DFT results

We ran ωB97M-V/C-PCM//B3LYP-D4 with no outer waters and a literature proton hydration energy on the acid ionization of [TiCl(OH)3(H2O)2] to [TiCl(OH)4]⁻ and H⁺ with loss of H2O in aqueous solution (remark: the same calculation in ωB97M-V/SMD missed its lab check) and found that its pK_a at 25 °C is 1.0.

We ran HSE06+rVV10 on r2SCAN+rVV10 geometries on one Ru atom on suspended single-layer 1T-SnS2 with a closest-spaced pair of V_S, one per face (remark: the same calculation in r2SCAN+rVV10 missed its lab check) and found that its E_b at the lowest-energy site, relative to the free atom (positive = bound) is 5.68 eV, its E_TS − E_free atom for penetration through the sheet is -3.78 eV, its relative energy of the deepest site (zero: adatom on pristine sheet) is -1.53 eV and its ΔE_TS for passing through the sheet (ref. adatom on pristine sheet) is 0.37 eV.

When a single gas-phase pair of neutral Cr and I atoms (lowest electronic state found, interaction energy divided by the bare nuclear Coulomb repulsion) is calculated with scalar-relativistic r2SCAN (remark: not checked against measurements), the screening function φ(0.7 Å) is 0.0246, the screening function φ(0.8 Å) is 0.0176, the screening function φ(0.9 Å) is 0.0130, the screening function φ(1 Å) is 0.00950, the screening function φ(1.1 Å) is 0.00685 and the screening function φ(1.2 Å) is 0.00493.

We ran DFT-r2SCAN on a Zn atom (bonded to 5 O; to 4 O without the defect; 2.44 Å from the defect) at interstitial H (charge +1; as a hydroxyl; nearest metals Zn at 2.4 Å, Zn at 2.4 Å, Zn at 2.4 Å, Zn at 2.5 Å and Zn at 2.5 Å) in amorphous In-Zn oxide (In:Zn = 1:5) (remark: not checked against measurements; a learned potential made the glass; without the cell's charged background, about 0.2 eV higher per unit of positive charge; with the core hole its sign may differ) and found that its initial-state Zn 1s core-level binding energy shift relative to the Zn average in the defect-free film is 0.30 eV and its Zn 1s BE shift (initial state only, same atom, defective minus pristine) is 0.04 eV.

When an As-for-N substitution adjacent to a Ga-site vacancy in wurtzite GaN (spin-polarized, total moment 0 μB at charge state -1 and 1 μB at charge state -2) is calculated with DFT-HSE06 (remark: the same atoms are lower as another defect; one charge is never the lowest (negative U)), the ΔQ in the one-dimensional configuration coordinate diagram (-1/-2) is 2.27 amu^½ Å and the maximum atomic displacement between charge states -1 and -2 is 0.19 angstrom.

We ran DFT-r2SCAN on Mg on Si's site next to Si on N's site in beta-Si3N4 in P63/m (charge +3, C1 but nearly Cs symmetry, local vibrational mode: the highest of 2, mainly a stretch of N-Si) (remark: may depend on the cell's size and k-points; may lie within the host's longitudinal optical band) and found that its modal KE fraction (N neighbour, 1.67 Å from defect Si) is 0.57 and its KE(defect Si)/KE(mode) is 0.11.

When the gas-phase reaction TaF5 + SiH4 → TaHF4 + SiH3F is calculated with PBE0-D3(BJ), the imaginary frequency of the transition state (absolute value) is 287 cm-1, the breaking Si-H bond length in the transition state is 1.714 angstrom, the breaking Ta-F bond length in the transition state is 2.076 angstrom, the R_TS(Ta-H) for bond formation is 1.893 angstrom and the R_TS(F-Si) for bond formation is 1.867 angstrom.

We ran r2SCAN+rVV10 on the reaction Mn(py)2* + 2 Cl* → Mn vacancy + MnCl2(py)2(g) (py = pyridine) at a top Mn atom (originally bonded to 5 Cl) on (10-14) surface of MnCl2 (lateral cell area of 1.58 nm²) (remark: not checked against measurements; a state may be metastable) and found that its E_des(etch product) is 2.19 eV.

We ran transition-state theory on ωB97M-V//r2SCAN+rVV10 on the reaction OH* + AcOH → OAc* + H2O (AcOH = acetic acid) on a-Al2O3 (7.2 OH/nm²) (lateral cell area 1.11 nm², under 10 Pa of gas) (remark: r2SCAN+rVV10 missed its lab check on sticking probabilities; includes a surface proton's move; one patch of a glass that a learned potential made; other bonds change too; the slab has a lower form; with estimated vibrations) and found that its lg(r_net / s⁻¹) per site, competing pathways excluded, T = 150 °C is 4.5, its lg(r_net / s⁻¹) per site, competing pathways excluded, T = 250 °C is 4.5, its lg(r_net / s⁻¹) per site, competing pathways excluded, T = 350 °C is 4.4 and its lg(r_net / s⁻¹) per site, competing pathways excluded, T = 450 °C is 4.2.

We ran rev-vdW-DF2 on the reaction HiPr-amd* → iPr-amd* + H* on Si-terminated NiSi2(111) (HiPr-amd: N,N'-diisopropylacetamidine, iPr-amd: N,N'-diisopropylacetamidinate) and found that its N-H bond length in the transition state (breaking bond) is 1.46 angstrom, its transition-state imaginary-mode wavenumber with immobile slab atoms, sign dropped is 1009 cm-1, its net adsorbate charge at the transition state from Bader analysis is -0.72 e and its zero-point energy correction to the forward activation energy is -0.23 eV.

When methylsilane adsorbed on dehydrated a-SiO2 (1.4 free OH nm⁻², strained and exposed Si) (lateral cell area 1.45 nm², under 10 Pa of gas) is calculated with transition-state theory on HSE06-D3(BJ)//r2SCAN+rVV10 (remark: not checked against measurements; one patch of a glass that a learned potential made; the slab has a lower form), the log₁₀ of the equilibrium fractional surface coverage of the undissociated molecule at 250 °C, reactions excluded is -6.6.

We ran HISS on interstitial H near the interface of amorphous Al2O3 on amorphous In3GaZn2O8 (5.8 Å into the amorphous Al2O3 from interface 1, bonded to 1 O at charge +1, bonded to 2 Al at charge -1) (remark: one site in one model; its depth differs with its charge; the same calculation in HSE06 missed its lab check) and found that its effective correlation energy U_eff at charge state 0 is -3.34 eV.

When a C atom (in C4H9S; bonded to 3 H and C) of reacted BuSH (split into C4H9S (on Co) and H (on Co)) on clean Co(0001) (coverage = 1.19/nm2) is calculated with r2SCAN on r2SCAN+rVV10 geometries (remark: other products may be lower; the hole is probably overscreened in this small cell), the Bader charge of C with the core hole (hole charge included) is -1.11 e and the ΔN_Bader of the adsorbate (core-hole state minus ground state, overestimates charge transfer) is 0.38.

We ran DFT-r2SCAN on a N-for-C substitution adjacent to a S-for-C substitution in 4H-SiC (4H polytype, charge +1, Cs symmetry, local vibrational mode: the highest of 2, in a phonon gap) (remark: its lab check passed, but had no case like this) and found that its Δω_harm (¹⁴N → ¹⁵N at the defect N) is -13.3 cm-1.

We ran PBEsol ΔSCF on r2SCAN+rVV10 geometries on an S atom (bonded to 4 Mo of the surface) of reacted SF6 (split into S (on Mo) and 6 × F (on Mo)) on clean Mo(110) (coverage = 0.89/nm2) (remark: not checked against measurements; other products may be lower) and found that its S 2p3/2 chemical shift from sulfur bonded to 6 F in the free SF6 molecule, vacuum-referenced by adding the adsorbate-free surface's work function is -13.09 eV.

When a surface O atom (bonded to Ga, Zn and In; 2.1 Å below the surface's top heavy atom) of bare amorphous InGaZnO4 is calculated with r2SCAN+rVV10 (remark: one small patch, and a learned potential made the glass), the d(O–Ga) is 1.83 angstrom, the d(O–Zn) is 1.90 angstrom and the d(O–In) is 2.16 angstrom.

We ran r2SCAN+rVV10 on ZrO2 (polar orthorhombic, No. 29) doped with Nb on 3.12% of cation sites and N on 1.56% of anion sites (fully relaxed at zero stress, one Zr31NbO63N special quasirandom structure, uniform switching path that exchanges the polar and spacer layers) (remark: the band's highest image may be no saddle; another path to the same state is lower) and found that its transition-state volume per cation is 36.66 Å3 and its calculated band gap (at the transition state) is 3.9 eV.

We ran scalar-relativistic ωB97M-V on a single gas-phase pair of neutral V and Lu atoms (lowest state found, E(AB) − E(A) − E(B)) (remark: not checked against measurements) and found that its two-body interaction energy at 0.7 Å separation is 620.1 eV, its two-body interaction energy at 0.8 Å separation is 355.6 eV, its two-body interaction energy at 0.9 Å separation is 207.1 eV, its two-body interaction energy at 1 Å separation is 124.4 eV, its two-body interaction energy at 1.1 Å separation is 76.86 eV and its two-body interaction energy at 1.2 Å separation is 48.11 eV.

When orthorhombic Cu3Ge (with lattice parameters ordered a < b) is calculated with r2SCAN + Boltzmann transport (remark: this method missed its lab check), the phonon-limited electrical resistivity along a at 673 K is 14.5 uOhm cm, the ρ_ph along the b axis at 673 K is 17.6 uOhm cm, the ρ_ph along the c axis at 673 K is 21.7 uOhm cm and the ρ_ph,avg at 673 K (average over directions) is 17.4 uOhm cm.

We ran RPBE on Mo_Al-V_Al pair in Al5Mo in R-3c (remark: not checked against measurements) and found that its E_b for Al vacancy and Mo on Al's site (positive = bound) is 0.02 eV.

When F diffusion in bulk bcc W is calculated with RPBE (remark: the same calculation in r2SCAN missed its lab check), the diffusion activation energy Q, including any defect formation is 1.14 eV.

We ran DFT-HSE06 on a Ta-for-Nb substitution in zeta-Nb2O5 (remark: this charge state isn't settled) and found that its shortest Ta–O separation, defect charge +2 is 1.82 angstrom, its displacement of Ta from the lattice site in charge state +2 is 0.17 angstrom, its shortest Ta–O separation, defect charge 0 is 1.81 angstrom and its displacement of Ta from the lattice site in charge state 0 is 0.03 angstrom.

We ran r2SCAN+rVV10 on F2 adsorbed on Si(100)-(2×1) with one NH2 and one H per dimer, all NH2 on the same side of the row (coverage 0.85 per nm², reacted: split into 2 × F (on Si), 1 F-F bond opened) (remark: not checked against measurements) and found that its adsorption energy of the reacted state relative to the gas-phase molecule (negative if exothermic) is -8.27 eV.

When wurtzite Al0.75Sc0.25N doped with 8.33% La on the cation sites ((0001) epitaxial film, -2% biaxial strain, alloy modeled by one Al32Sc12La4N48 SQS) is calculated with r2SCAN+rVV10, the volumetric mass density is 3.889 g cm⁻³, the effective polar phonon frequency (⊥ c) is 564 cm-1 and the effective polar phonon frequency along the c axis is 470 cm-1.

We ran r2SCAN-D4//ωB97X-D3(BJ) on the gas-phase dissociative ionization e⁻ + SiCpMe2 → SiCpMe⁺ + CH3 + 2 e⁻ (remark: not checked against measurements) and found that its minimum energy thermochemically required for the reaction at 0 K is 9.07 eV.

We ran PBE0-D3(BJ) on r2SCAN+rVV10 geometries on the reaction Si-O + HCl → Si-Cl + H-O of one molecule with one Si-O bond in P-doped silica glass (PSG, atomic P/Si = 1/8, Si32P4O74 supercell) (one bond chosen as representative, 1.62 Å long, coordination 4 O at the attacked Si and 2 Si at the leaving O, angle at that O 141°) (remark: the glass is a bond-switching model) and found that its calculated electronic gap of the cell at k = 0 before the gas molecule enters is 7.85 eV, its calculated zone-center band gap of the supercell with the intact molecule next to the reaction site is 7.22 eV and its calculated E_g (supercell, Γ, product state) is 6.89 eV.

We ran rev-vdW-DF2 on the reaction Ru(acac)2(CO)2* → Ru(CH3C(O)CHC(CH2)O)(acac)(CO)2* + H* on Ru(0001) precovered with 1.3 acac per nm² (1.59 nm² cell, acac: acetylacetonate) (remark: this method missed its lab check on clean surfaces' barriers; the barrier may be too high, as the path starts above the reactants' lowest state; any barrier to entering the layer is left out) and found that its TS energy vs. gas-phase reactant is -2.33 eV.

We ran DFT-r2SCAN on Cl bound to the Al vacancy in PtAl2 in Fm-3m (remark: not checked against measurements; a lower, broken-up form of the interstitial isn't counted) and found that its base-10 logarithm of the number of vacancies per host atom needed to bind half of the chlorine atoms at 100 °C is -34.1, its base-10 logarithm of the number of vacancies per host atom needed to bind half of the chlorine atoms at 400 °C is -18.4 and its base-10 logarithm of the number of vacancies per host atom needed to bind half of the chlorine atoms at 800 °C is -11.1.

We ran r2SCAN+rVV10 on one Pt adatom on free-standing graphene with an isolated C vacancy at a biaxial tensile strain of 6% (at its landing site) (remark: this method missed its lab check) and found that its absolute out-of-plane displacement from the sheet mid-plane is 0.81 angstrom.

We ran DFT-r2SCAN on an O atom (bonded to 2 In, 1 Ga and 1 Zn; 2.78 Å from the defect) at interstitial H (charge -1; as H on metal; nearest metals Zn at 1.7 Å, In at 2.0 Å, Zn at 2.4 Å, Zn at 3.1 Å and Ga at 3.3 Å) in amorphous multicomponent oxide with In, Ga and Zn cations in a mole ratio of 1:1:4 (remark: not checked against measurements; a learned potential made the glass; usually not the lowest form at this charge; without the cell's charged background, about 0.2 eV higher per unit of positive charge; with the core hole its sign may differ) and found that its initial-state O 1s core-level binding energy shift relative to the O average in the defect-free film is 0.28 eV and its O 1s BE shift (initial state only, same atom, defective minus pristine) is -0.23 eV.

We ran r2SCAN+rVV10 on a Ga atom (in C2H6Ga; bonded to 2 C, and to 2 O of the surface) of reacted GaMe3 (split into C2H6Ga (on O) and CH3 (on Zn)) on hydroxylated (0001) surface of wurtzite ZnO with 5.6 bridging OH groups per nm² (coverage = 0.92/nm2) (remark: the slab has an unscreened polarization field; other products may be lower) and found that its smallest bond length d(Ga–C) is 1.96 angstrom, its largest bond length d(Ga–C) is 1.98 angstrom, its minimum Ga–O bond distance to the substrate is 1.91 angstrom, its d_max(Ga–O_surf) is 1.96 angstrom and its vertical distance above the highest heavy atom of the adsorbate-free surface is 1.7 angstrom.

When tricarbonyl(trimethylenemethane)ruthenium adsorbed on a full inhibitor layer of (dimethylamino)trimethylsilane (bound by SiMe3(NMe2) + H* → SiC3H9* + C2H7N; 3.0 per nm²), less one molecule per cell, on hydroxylated monoclinic ZrO2 (-111) surface with a bridging OH density of 4.5 nm⁻² (lateral cell area: 1.33 nm²) is calculated with optB88-vdW//r2SCAN+rVV10 (remark: not checked against measurements), the molecular adsorption energy (negative if bound) is -0.98 eV.